According to r2SCAN, LiRhCdSn (F-43m) has a computed E_g of 0.0 eV.